wurtzite GaN (P63mc), interstitial Ti by DD-RSH-CAM (remark: a lower state may be missing; less sure for a partly filled d or f shell; this method missed its lab check) -> (4+/3+) defect level above the top of the valence band 0.82 eV, (4+/3+) defect level below the bottom of the conduction band 2.82 eV, (3+/2+) defect level above the top of the valence band 2.25 eV, (3+/2+) defect level below the bottom of the conduction band 1.39 eV
IGZO (InGaZnO4) (P2/m), complex formed by an interstitial H atom and an O vacancy defect (H_{i}–Vac_{O}), ordered-cation cell, O site, neighbours 1 Ga + 3 In, d_avg = 2.15 Å, M = 0 μB (q = +3), M = 1 μB (q = +2), metastable at q = +2 by DD-r2SCAN (remark: one charge is never the lowest (negative U); the pair isn't bound at some charges; an unsure charge correction) -> (3+/2+) defect level above the top of the valence band 3.23 eV, (3+/2+) defect level below the bottom of the conduction band 0.86 eV
GeAsSe (Pnna), interstitial Al atom (Al_{i}) by r2SCAN+rVV10 with HSE06 band edges (remark: a lower state may be missing; an unsure finite-size correction) -> (3+/+) defect level above the top of the valence band 1.10 eV, (3+/+) defect level below the bottom of the conduction band 1.17 eV
2H-molybdenum disulphide, substitutional Pt on the Mo site (Pt_{Mo}) by HSE06 (remark: spin-orbit coupling matters here, and is left out; less sure for a partly filled d or f shell; a charge may not be stable) -> (-/2-) defect level above the top of the valence band 1.39 eV, (-/2-) defect level below the bottom of the conduction band 0.06 eV
α-silicon nitride (P31c), substitutional Gd on the Si site (Gd_{Si}), 6c Wyckoff site, 4 N neighbors, mean distance 1.74 Å by DD-RSH-CAM (remark: a charge may not be stable; this method missed its lab check; 4f levels left out) -> (+/-) defect level above the top of the valence band 2.49 eV, (+/-) defect level below the bottom of the conduction band 4.76 eV
α-quartz silica, substitutional vanadium on the Si site, most stable configuration of each charge state by HSE06 (remark: not checked against measurements) -> acceptor ionization energy (0/-) 4.87 eV, d(ET − EV)/dp, 0/-1 level 33 meV/GPa, pressure coefficient of EC − ε(0/-1) 72 meV/GPa
interstitial Co in amorphous Si2N2O, mean of per-cell minimum-energy sites by HSE06 on r2SCAN geometries (remark: not checked against measurements; a learned potential made the glass; the guest binds to a flaw of the glass in some cells) -> (2+/+) defect level above the top of the valence band 1.34 eV, (+/0) defect level above the top of the valence band 2.31 eV, acceptor ionization energy (0/-) 3.43 eV
AlSb (F-43m), interstitial Na by HSE06 + a hydrogenic model with r2SCAN's band mass (remark: a lower state may be missing; spin-orbit coupling matters here, and is left out; this method missed its lab check) -> (+/0) defect level above the top of the valence band 1.72 eV, donor ionization energy (+/0) 0.03 eV
Si2ON2 (Cmc21), As on O's site by HSE06 (remark: the host's gap may be too narrow; not checked against measurements) -> (+/0) defect level above the top of the valence band 1.40 eV, donor ionization energy (+/0) 5.19 eV, acceptor ionization energy (0/-) 3.18 eV, (0/-) defect level below the bottom of the conduction band 3.42 eV
tetragonal zirconium dioxide, substitutional Zn on the Zr site (Zn_{Zr}) by G0W0@r2SCAN + r2SCAN relaxation energies (remark: the host's gap may be too narrow; the carriers probably lie mostly on the host's atoms; not converged with the cell's size; not checked against measurements) -> (0/2-) defect level above the top of the valence band 1.43 eV
c-boron nitride, substitutional La on the B site (La_{B}) by G0W0@r2SCAN + r2SCAN relaxation energies (remark: not converged with the cell's size; less sure for a partly filled d or f shell; an unsure finite-size correction; the host's gap may be too narrow; not checked against measurements) -> (2+/+) defect level above the top of the valence band 0.73 eV
monoclinic HfO2 (P21/c), Cu on Hf's site, net spin 2 μB at charge -1 and 1 μB at charge -2, in a metastable form at charge -1 by HISS (remark: this method missed its lab check) -> (-/2-) defect level above the top of the valence band 1.85 eV, (-/2-) defect level below the bottom of the conduction band 4.72 eV